underdense amorphous InGaZnO4 of density 4.75 g/cm³, O atom (bonded to 2 In and 2 Zn; 2.76 Å from the defect) at an O vacancy (charge 0; the missing O was bonded to 3 In; nearest metals In at 1.7 Å, In at 1.9 Å, In at 2.0 Å, Zn at 3.1 Å and Zn at 3.4 Å) by r2SCAN meta-GGA (remark: such values missed their lab check; a learned potential made the glass) -> oxygen-17 quadrupolar coupling C_Q -1.87 MHz, electric field gradient asymmetry parameter 0.64